Crystal, Symmetry, System, Functional, Volume [Å³/atom]
Pt2 Y1 Zn3, Imm2, -, GGA-PBEsol, 16.4
Ga3 In1 P3 Sb1, R3m, (0001)-plane biaxial strain: -0.5%, GFN1-xTB (tight binding), 24.2